DFT results

Task: estimate the PET-OMat-S (machine-learned potential) result for tin(IV) nitride (space group No. 159).
Answer: wavenumber of the lowest-lying optical phonon at the Brillouin zone centre (negative if imaginary) 23.21 cm-1

Task: estimate the DFT-r2SCAN result for TaSiAs (space group P4/nmm).
Answer: wavenumber of the lowest-lying optical phonon at the Brillouin zone centre (negative if imaginary) 93.15 cm-1

Task: estimate the DFT-PBEsol result for AlInPAs (space group No. 25) (under uniaxial strain of +1% in the [001] direction, other dimensions fixed).
Answer: wavenumber of the lowest-lying optical phonon at the Brillouin zone centre (negative if imaginary) 77.48 cm-1

Task: estimate the SevenNet-0 (machine-learned potential) result for CsInPb2F6 (space group R3).
Answer: wavenumber of the lowest-lying optical phonon at the Brillouin zone centre (negative if imaginary) 36.99 cm-1

Task: estimate the MACE-MPA-0 (machine-learned potential) result for YGa2 (space group P6/mmm) (-1.5% uniaxial strain along [0001]).
Answer: wavenumber of the lowest-lying optical phonon at the Brillouin zone centre (negative if imaginary) 42.83 cm-1

Task: estimate the DFT-PBEsol result for Li6NBr3 (space group No. 225) (at 8 GPa).
Answer: wavenumber of the lowest-lying optical phonon at the Brillouin zone centre (negative if imaginary) -206.2 cm-1

Task: estimate the PBE+D3(BJ) result for P (space group Cmce).
Answer: wavenumber of the lowest-lying optical phonon at the Brillouin zone centre (negative if imaginary) 88.98 cm-1

Task: estimate the PET-OMat-S (machine-learned potential) result for pyrite-type ruthenium diselenide.
Answer: wavenumber of the lowest-lying optical phonon at the Brillouin zone centre (negative if imaginary) 118.8 cm-1

Q: What does SevenNet-l3i5+D3(BJ) (machine-learned potential) give for La2Ti2O7 (space group Cmc21)?
A: The wavenumber of the lowest-lying optical phonon at the Brillouin zone centre (negative if imaginary) is 42.36 cm-1.

Q: What does SevenNet-l3i5 (machine-learned potential) give for the lead iron oxide PbFeO2 (space group No. 123) (remark: doubtful: it relaxed to a cell whose proportions differ from the given one's by over 8%)?
A: The wavenumber of the lowest-lying optical phonon at the Brillouin zone centre (negative if imaginary) is -199.0 cm-1.

Q: What does DFT (LDA) give for the lanthanum nickel germanide LaNi2Ge2 (space group No. 139) (+1% [001] uniaxial strain)?
A: The wavenumber of the lowest-lying optical phonon at the Brillouin zone centre (negative if imaginary) is 43.32 cm-1.

Q: What does PET-OMat-S (machine-learned potential) give for the barium chromium vanadium sulfide Ba2CrVS6 (space group No. 164)?
A: The wavenumber of the lowest-lying optical phonon at the Brillouin zone centre (negative if imaginary) is -107.5 cm-1.